trigonal CaMg2As2 (P-3m1, trigonal) by SevenNet-l3i5+D3(BJ) (machine-learned potential) -> c44 38.52 GPa, ν (Hill average) 0.261, v_L (polycrystal) 5.363 km/s, v_t (polycrystal) 3.049 km/s, θ_D from the mean sound velocity 356.5 K
monoclinic Ni2Cu3 (C2/m, monoclinic), uniaxial ε_[100] = -3%, ε_⊥ = 0 by PBEsol (remark: doubtful: the average over energy may be far from the value at the Fermi level itself, and can even change the other way) -> D(E) averaged from about 0.2 eV below to about 0.2 eV above E_F 0.780 states/eV per atom
cubic barium aluminum tantalate (Fm-3m, cubic) by r2SCAN+rVV10 (remark: without LO-TO splitting) -> highest optical phonon frequency at Γ 791 cm⁻¹
tetragonal GeZnO2 (P4mm, tetragonal) by rev-vdW-DF2 -> formation energy from the elements -1.14 eV/atom
rhombohedral La2PbHfO6 (R-3, rhombohedral), at 3 GPa by PBE -> hole effective mass m_h* harmonically averaged over directions 0.889 m0
cubic ordered Sn0.5Si0.5O2 (F-43m, cubic) by SevenNet-l3i5 (machine-learned potential) -> G_VRH 21.03 GPa, E_VRH 58.89 GPa, c11 112.9 GPa, c12 91.06 GPa, c44 32.56 GPa
Si2GeSn (Pmm2), +3% biaxial strain in the (001) plane, other dimensions held by PET-MAD-S 1.6 (machine-learned potential) (remark: without LO-TO splitting) -> highest optical phonon frequency at Γ 413 cm⁻¹
pyrite-type magnesium ditelluride (Pa-3, cubic), -0.75% equibiaxial strain in (111) by PET-OMat-S+D3(BJ) (machine-learned potential) -> wavenumber of the lowest-lying optical phonon at the Brillouin zone centre (negative if imaginary) 56.63 cm⁻¹